Simulation summary

Within GGA-PBEsol, Sn substituting for Al (site 2 of 2) in Sr3LaTaAl3O12 [Amm2] (1 in 6) is found to have a DOS within ~0.4 eV of E$_F$ of 0.344 states/eV per atom.
trigonal HgZn$_2$SSe$_2$ [P3m1] was studied in r²SCAN+SOC, where its calculated largest spacing between adjacent energy levels near the Fermi level equals 0.402 eV and its calculated energy gap between occupied and unoccupied states equals 0.402 eV.
A neutral native oxygen interstitial (O$_{i}$) in orthorhombic FeAs$_2$O [Pmc2$_1$] (32-atom host supercell) was studied in rVV10, where its total spin magnetic moment of the cell equals 0.025 μB and its highest spin moment of any atom equals 3.081 μB.
Mn substituting for Ni (next to 12 Ni) in Ni3Fe [P4/mmm] (1 in 24) was studied in r²SCAN, where its lattice parameter a equals 2.491 Å, its c lattice constant equals 7.048 Å, its average bond length at the dopant site (12 nearest neighbors) equals 2.511 Å and its relative variation of the volume per atom equals 0.877 %.